[rev-vdW-DF2] hydroxylated α-cristobalite SiO2(101) (single silanols, 4.9 OH/nm²), band of the C-C stretch of CH3 bonded to C (the lower in wavenumber of 2 such; 3 modes per cell) at the reacting site after the step O-H* + Hf(OiPr)4 → O-Hf(OiPr)3* + iPrOH, 1.6 nm² per periodic cell (remark: such values missed their lab check in r2SCAN+rVV10; the product may have lower forms): harmonic wavenumber (intensity-weighted mean) = 818 cm-1